{"formula": "aqueous-phase [TaO(C₂H₄NO₂)(OH)₂(H₂O)]", "case": "octahedral, singlet, ligand bound by 1 amine N and 1 carboxyl O; ligand, in any protonation state: glycinate", "xc": "B3LYP-D4/C-PCM with 12 explicit outer waters", "average distance from tantalum to the coordinated carboxyl oxygen [Å]": 2.089, "⟨r(Ta–N_amine)⟩ [Å]": 2.313, "average Ta–O(oxo) bond length [Å]": 1.799, "average Ta–O(hydroxide) bond length [Å]": 1.936, "Ta–water bond distance (avg.) [Å]": 2.303, "number of hydrogen bonds donated to outer-sphere water molecules": 4}
{"formula": "aqueous-phase [TaO(C₆H₄NO₂)(OH)₂(H₂O)]", "case": "octahedral, singlet, ligand bound by 1 carboxyl O and 1 ring N; ligand, in any protonation state: picolinate", "xc": "B3LYP-D4/C-PCM with 12 explicit outer waters", "average distance from tantalum to the coordinated carboxyl oxygen [Å]": 2.094, "avg. d(Ta–N_ring) [Å]": 2.318, "average Ta–O(oxo) bond length [Å]": 1.800, "average Ta–O(hydroxide) bond length [Å]": 1.931, "Ta–water bond distance (avg.) [Å]": 2.292, "number of hydrogen bonds donated to outer-sphere water molecules": 4}